Calculated properties

formula & case & theory & remark & binding energy per atom against isolated adatoms (positive if bound) [eV] \\
\hline
Cu_6 cluster on the bare buckled-dimer Ge(100) surface in its p(2×2) cell & lowest-energy geometry found, no chemical reaction with the support & rev-vdW-DF2 & the same calculation in r2SCAN+rVV10 missed its lab check; an atom lies within the surface; includes the cost of raising sunken adatoms to the surface; rests on an intact structure that is metastable against reacting with the surface & -0.07 \\